* Lu₃Si₅ (space group P-62m): r2SCAN width of the hyperbolic range of photon energy 0.00 eV, chroma C* 2, lightness L* 80, redness a* 0.00, yellowness b* -2, least plasma energy over polarisations 3.73 eV
* PbBi2Te2 (space group P-3m1): r²SCAN+rVV10 width of the hyperbolic range of photon energy 0.00 eV, chroma C* 3, lightness L* 88, redness a* -1, yellowness b* -3, share of sunlight that a flat surface absorbs 36 %
* Ga₂Mg₂Li (space group P4/mbm): r2SCAN width of the hyperbolic range of photon energy 0.00 eV, chroma C* 2, lightness L* 88, redness a* 2, yellowness b* 0.00, least plasma energy over polarisations 4.62 eV
* YSiCl (space group P-3m1): r²SCAN+rVV10 width of the hyperbolic range of photon energy 0.70 eV, chroma C* 11, lightness L* 71, redness a* 8, yellowness b* 7, least plasma energy over polarisations 0.12 eV
* Nb₂CN (space group P4/mmm): r2SCAN width of the hyperbolic range of photon energy 0.00 eV, chroma C* 25, lightness L* 89, redness a* -1, yellowness b* 25, least plasma energy over polarisations 8.47 eV
* Be₂Cu₂Sr₃As₄ (space group P-3m1): r2SCAN width of the hyperbolic range of photon energy 0.00 eV, chroma C* 4, lightness L* 70, redness a* -3, yellowness b* 1, share of sunlight that a flat surface absorbs 65 %
* Sn₂In₂Sr (space group C2/m): r2SCAN width of the hyperbolic range of photon energy 0.00 eV, chroma C* 3, lightness L* 85, redness a* 0.00, yellowness b* -3, least plasma energy over polarisations 4.72 eV
* In₃Ca₄Sr₂N₃ (space group Cmcm): r²SCAN+rVV10 width of the hyperbolic range of photon energy 0.98 eV, chroma C* 1, lightness L* 70, redness a* 1, yellowness b* -1, least plasma energy over polarisations 0.25 eV
* Ca2C6P (space group P-3m1): r²SCAN+rVV10 width of the hyperbolic range of photon energy 0.93 eV, chroma C* 12, lightness L* 45, redness a* 10, yellowness b* -7, least plasma energy over polarisations 1.57 eV
* In₂Cd₂Mg₄Te (space group I4/mmm): r2SCAN width of the hyperbolic range of photon energy 0.00 eV, chroma C* 3, lightness L* 93, redness a* -2, yellowness b* 3, least plasma energy over polarisations 4.38 eV
* InCuPd₂ (space group I4/mmm): r2SCAN width of the hyperbolic range of photon energy 0.00 eV, chroma C* 4, lightness L* 80, redness a* -1, yellowness b* 4, least plasma energy over polarisations 6.17 eV
* PtCaSr (space group Pnma): r2SCAN width of the hyperbolic range of photon energy 0.00 eV, chroma C* 27, lightness L* 81, redness a* -6, yellowness b* 26, least plasma energy over polarisations 2.42 eV
* CuTe (space group Cmcm): r2SCAN width of the hyperbolic range of photon energy 0.65 eV, chroma C* 11, lightness L* 65, redness a* -5, yellowness b* 10, least plasma energy over polarisations 1.57 eV
* AlMgCa (space group Imma): r2SCAN width of the hyperbolic range of photon energy 0.00 eV, chroma C* 7, lightness L* 85, redness a* 2, yellowness b* 7, least plasma energy over polarisations 4.65 eV
* beta-AgMgSb: r2SCAN width of the hyperbolic range of photon energy 0.00 eV, chroma C* 7, lightness L* 75, redness a* 3, yellowness b* -6, least plasma energy over polarisations 1.92 eV
* LiCuAl (space group P63/mmc): r2SCAN width of the hyperbolic range of photon energy 0.00 eV, chroma C* 12, lightness L* 83, redness a* 12, yellowness b* 0.00, least plasma energy over polarisations 6.87 eV